Simulation summary

orthorhombic BaSe3 in Cmcm | HLE16 | electron effective mass: 0.62 m_0
InAl6P7 in Imm2 | r²SCAN+D3(BJ)-ATM (remark: doubtful) | electron effective mass: 0.34 m_0
cubic Cs2SiCl6 in Fm-3m | r2SCAN meta-GGA | electron effective mass: 0.67 m_0
tetragonal Ba2PdH4 in I4/mmm | HSE06 hybrid DFT | electron effective mass: 0.61 m_0
trigonal ordered Ga0.875Al0.125Se in P3m1 | rVV10 | electron effective mass: 0.08 m_0
monoclinic CdPb2HgS3Se in Pm | EV93 | electron effective mass: 0.57 m_0
orthorhombic Pb6S2Te3Se in Amm2 | TPSS | electron effective mass: 0.54 m_0
rhombohedral LiRhSe2 in R-3m | DFT (PBEsol) (remark: doubtful) | electron effective mass: 0.31 m_0
orthorhombic In2SSe2 in Imm2 | HSE06 hybrid DFT | electron effective mass: 0.19 m_0
MgZn4S3Te2 in Cm | HISS+SOC | electron effective mass: 0.19 m_0
rhombohedral HfSeH2 in R-3m | r²SCAN+D3(BJ) | electron effective mass: 0.50 m_0
monoclinic InGa2BAs3P in Cm | HSEsol+SOC | electron effective mass: 0.14 m_0
rhombohedral MgPb4Se5 in R3m | r2SCAN meta-GGA | electron effective mass: 0.87 m_0
hexagonal ScLiO2 in P63/mmc | optB88-vdW | electron effective mass: 0.57 m_0
trigonal Sc2CF2 in P-3m1 | HISS+SOC | electron effective mass: 0.65 m_0
rhombohedral ZnHgSi2O6 in R3 | mBJ | electron effective mass: 0.36 m_0
monoclinic AgCuGa2S2Te2 in C2 | r2SCAN meta-GGA | electron effective mass: 0.12 m_0
monoclinic Au3AlGa2Se6 in C2/m | rMS-RPBEl | electron effective mass: 0.12 m_0
Cs2Na3LiAsP in Pm | WC | electron effective mass: 0.12 m_0
monoclinic Hf2TeSe4S2 in C2 | rVV10 (remark: doubtful) | electron effective mass: 1.03 m_0
tetragonal K2AlTlTe4 in I-42m | HISS | electron effective mass: 0.35 m_0
orthorhombic MgCdZn2Se4 in Amm2 | DFT-LDA | electron effective mass: 0.10 m_0
SnCd2Zn3Te6 in P3m1 | DFT (PBEsol) | electron effective mass: 0.70 m_0
tetragonal Al4PAs2Sb in P-42m | mBJ | electron effective mass: 0.26 m_0